Compound  Space group  System  Theory  Refractive index at 220 nm (for photon energies below the direct gap)  Refractive-index anisotropy Δn at 220 nm (when below the direct energy gap)
cubic BaF2  Fm-3m  gap: HSE06, wavelength: 220, thickness: 500  r2SCAN with independent particles and HSE06's gap, at 220 nm  1.57  0.000